| Formula | Space group | System | Functional | Remark | Result |
|---|---|---|---|---|---|
| bare Ru(0001) | - | surface Ru atom (bonded to 9 Ru, and to 2 C of the adsorbate; 0.2 Å above the adsorbate-free surface's top heavy atom) beside intact adsorbed CoCp(CO)2, coverage 0.99 per nm² | r²SCAN ΔSCF on r²SCAN+rVV10 geometries | its lab check passed, but had no case like this; at best metastable, as a reacted form is lower | Ru 3d5/2 binding energy (referenced to the Fermi level, calibrated to one measured line) 279.73 eV; Ru 3d5/2 core-level shift with respect to the substrate line -0.26 eV; Ru 3d5/2 initial-state shift vs. the substrate line -0.25 eV; final-state term of ΔEB(Ru 3d5/2) relative to the substrate peak -0.01 eV |
| Si dangling bond (backed by two Si and one O) near the interface of SiO2 on Si(001) (model 3) | - | 0.7 Å into the Si from interface 2, total charge 0, reaction: Si• + HF → Si-F + H | r²SCAN | one path at one site in one model; the released atom ends up bonded, not free; not checked against measurements | energy of the final state relative to the initial state -0.92 eV |
| reaction SiH4* → SiH3* + H* on Ni/Si-terminated NiSi(111) precovered with 1.3 (Cp) per nm² | - | surface cell area 1.54 nm² | harmonic transition-state theory on r²SCAN+rVV10//rev-vdW-DF2 | the same calculation in rev-vdW-DF2 missed its lab check on clean surfaces' barriers; the barrier may be too low, as DFT didn't follow the whole path | common logarithm of the rate constant of the back reaction in s⁻¹ per site, at 300 °C and unit coverages -0.1; common logarithm of the reaction probability per surface collision from the gas phase at 300 °C, layer blocking not included -0.4 |
| dimerized Si(100) (2×1) fully covered by OH/H pairs, one per dimer, with the OH groups in line along one side of the row | - | surface Si atom (bonded to O and Si, and to 2 O of the adsorbate; 0.4 Å below the adsorbate-free surface's top heavy atom) beside reacted RuO4 (split into O2Ru (on Si) and 2 × O (on Si)), adsorbed at an areal density of 0.85/nm² | HSE06 ΔSCF on r²SCAN+rVV10 geometries | its lab check passed, but had no case like this; other products may be lower | Si 2p3/2 binding energy (referenced to the vacuum level of the adsorbate-free surface, calibrated to one measured line) 105.77 eV; Si 2p3/2 core-level shift with respect to the substrate line 2.08 eV |
| CH3NC(CH3)NCH2/RuAl(100) (Al-terminated) | - | - | RPBE//rev-vdW-DF2 | the same calculation in rev-vdW-DF2 missed its lab check on binding energies | harmonic-oscillator adsorption free energy at 10 Pa, 200 °C -0.80 eV; harmonic-oscillator adsorption free energy at 10 Pa, 300 °C -0.49 eV; harmonic-oscillator adsorption free energy at 10 Pa, 400 °C -0.18 eV |
| amorphous Al2O3 with an amorphous ZrO2 overlayer | - | O atom (bonded to 3 Al at 1.80 to 1.94 Å; 2.4 Å from the defect's centre; 2.7 Å into the amorphous Al2O3 from the interface) at an O vacancy (charge 0; 3.1 Å into the amorphous Al2O3 from the interface) in a stack | HSE06 ΔSCF | atoms' shifts narrowly missed their lab check; one small model of the interface; includes a wider rearrangement of the stack | O 1s chemical shift relative to the same atom in the absence of the defect -0.10 eV |
| InGaZnO4 in the amorphous state | - | O atom (bonded to 2 In and 1 Ga; to 3 In and 1 Ga without the defect; 1.97 Å from the defect) at interstitial H (charge -1; as a hydroxyl; nearest metals Zn at 2.4 Å, In at 2.6 Å, In at 2.6 Å, Zn at 2.8 Å and In at 3.2 Å) | HSE06 on r²SCAN geometries | such values missed their lab check; a learned potential made the glass; it may ionize in a larger cell; metals trap two of the electrons, and in HSE06 such forms are almost never as stable as charge +1; includes a lasting rearrangement of the glass | ¹⁷O quadrupole coupling constant (C_Q) 3.26 MHz |
| beta-Ga2O3 | C2/m | Hg on Ga's site, in its lowest form at each charge | DD-r²SCAN | the supercell may bias an open shell's anisotropy; not checked against measurements | lowest principal value of the force dipole tensor at defect charge q = +1, Fermi level at the top of the valence band (positive when it dilates the crystal) 9.1 eV; elastic dipole P_mid (intermediate eigenvalue, positive for outward expansion of the crystal), charge +1, EF = VBM 12.5 eV; P_max(q = +1, EF = E_VBM), largest eigenvalue of the elastic dipole tensor (positive = expansion) 13.3 eV |
| non-crystalline In-Zn oxide of metal composition In:Zn = 2:1 | - | In atom (bonded to 5 O; 2.83 Å from the defect) at interstitial H (charge -1; as H on metal; nearest metals Zn at 1.7 Å, In at 2.0 Å, Zn at 2.7 Å, In at 2.8 Å and In at 3.2 Å) | r²SCAN | such values missed their lab check, which had only other elements; a learned potential made the glass; usually not the lowest form at this charge; the sign means little, as η is near 1 | indium-115 quadrupolar coupling C_Q 150 MHz; quadrupolar asymmetry 0.90 |
| amorphous phase of In-Ga-Zn-O with 1:3:2 cation stoichiometry | - | O atom (bonded to 1 Ga and 3 Zn at 1.88 to 2.11 Å), no defects, quench #7 | LAK on r²SCAN geometries | such values missed their lab check; a learned potential made the glass | ¹⁷O quadrupole coupling constant (C_Q) -1.79 MHz |
| Mg-doped tetragonal (P42/nmc) HfO2 with Mg on 3.12% of cation sites and compensating vacancies on 1.56% of O sites | - | fully relaxed, single Hf31MgO63 SQS | HSE06 on r²SCAN+rVV10 geometries | the same calculation in r2SCAN+rVV10 missed its lab check | energy difference from the polar Pca2_1 phase, E − E(Pca2_1) 56.9 meV per formula unit |
| non-crystalline HfO2 with 6.7 surface OH groups per square nanometer | - | reaction O-[C6H15Si]* + HfCp(NMe2)3 → O-Hf(C5H5)(NMe2)2* + [C6H15Si]NMe2 (HfCp(NMe2)3 = (cyclopentadienyl)tris(dimethylamido)hafnium) at a full inhibitor layer of butyl(dimethylamino)dimethylsilane (bound by SiMe2(nBu)(NMe2) + H* → SiC6H15* + C2H7N; 2.5 per nm²), less one molecule per cell,, 1.19 nm² slab cell, gas phase at 10 Pa | transition-state theory on r²SCAN+rVV10 | not checked against measurements; from a constrained structure, not a true saddle; one patch of a glass that a learned potential made; the final products' energy is unknown; with estimated vibrations | log10 of the net turnover frequency in s⁻¹ at 150 °C, neglecting competing reactions -38.7; log10 of the net turnover frequency in s⁻¹ at 250 °C, neglecting competing reactions -32.4; log10 of the net turnover frequency in s⁻¹ at 350 °C, neglecting competing reactions -28.2 |